First-principles data

| compound | case | theory | remark | log10 of the uptake selectivity for W(110) over Si3N4 (ratio of rates) at 150 °C | log10 of the uptake selectivity for W(110) over Si3N4 (ratio of rates) at 250 °C | log10 of the uptake selectivity for W(110) over Si3N4 (ratio of rates) at 350 °C |
|---|---|---|---|---|---|---|
| bare W(110) versus amorphous Si3N4 with 4.3 NH2 and 4.3 NH per nm² | initial uptake of bis(cyclopentadienyl)dihydridomolybdenum with no inhibitor, precursor at 10 Pa | transition-state theory on optB88-vdW//r2SCAN+rVV10 (no better than guessing on published processes) | r2SCAN+rVV10 missed its lab check on sticking probabilities; first steps on ideal surfaces, not a film's selectivity; one patch of a glass that a learned potential made; the slab has a lower form; this approach missed its lab check on selectivity; uptake on W(110) may be too high | 18.5 | 16.1 | 14.3 |